Calculations on Na2WO4 (space group Fd-3m) with RPBE yield an electronic permittivity of 2.69.